First-principles data

When ZnO, doped with 10^15 cm⁻³ Li, grown at 950 °C with anion share 0.85 and 10^0 bar of hydrogen, annealed at 950 °C is calculated with HSE (33% exact exchange) defect energies in mass-action equations (remark: hydrogen from H2 or its compound with the anion, whichever gives it the lower chemical potential), the EF (T = 300 K) is 0.468 eV, the log10 of the solubility limit in cm⁻³ is 19.91 and the thermodynamic supersaturation is -1.11 eV.
We ran r²SCAN on GaN with 29% AlN, doped with 10^18 cm⁻³ Mg, grown at 900 °C with anion share 1 and found that its EF (T = 300 K) is 0.182 eV.
We ran r²SCAN on magnesium-doped GaN with a dopant concentration of 10^15.6 cm⁻³, grown at 1250 °C with anion share 1 and a hydrogen partial pressure of 10^0 bar (remark: hydrogen from H2 or its compound with the anion, whichever gives it the lower chemical potential) and found that its EF (T = 300 K) is 0.269 eV.
When indium-doped SnO2 with a dopant concentration of 10^18 cm⁻³, grown at 800 °C with anion share 0.9 and a hydrogen partial pressure of 10^−2 bar is calculated with r²SCAN (remark: hydrogen from H2 or its compound with the anion, whichever gives it the lower chemical potential), the EF (T = 300 K) is 0.132 eV, the acceptor binding energy is 0.147 eV, the log10 of the solubility limit in cm⁻³ is 18.60 and the thermodynamic supersaturation is -0.243 eV.
When GeO2, doped with 10^18.3 cm⁻³ Al, grown at 1000 °C with anion share 0.9 and 10^−0.5 bar of hydrogen is calculated with r²SCAN (remark: hydrogen from H2 or its compound with the anion, whichever gives it the lower chemical potential), the EF (T = 300 K) is 0.105 eV, the acceptor binding energy is 0.112 eV, the log10 of the solubility limit in cm⁻³ is 20.22 and the thermodynamic supersaturation is -0.989 eV.
We ran r²SCAN on AlN with 5% GaN, doped with 10^16.6 cm⁻³ Mg, grown at 1125 °C with anion share 1 and 10^0 bar of hydrogen, annealed at 1125 °C (remark: hydrogen from H2 or its compound with the anion, whichever gives it the lower chemical potential) and found that its EF (T = 300 K) is 0.259 eV and its acceptor binding energy is 0.304 eV.
We ran r²SCAN on cubic AlN, doped with 10^15 cm⁻³ Mg, grown at 1100 °C with anion share 1 and found that its EF (T = 300 K) is 0.342 eV and its thermodynamic supersaturation is -1.68 eV.
We ran r²SCAN on Zn-doped GaN (10^17 cm⁻³) grown at 980 °C with an anion share of 1 and found that its EF (T = 300 K) is 0.225 eV.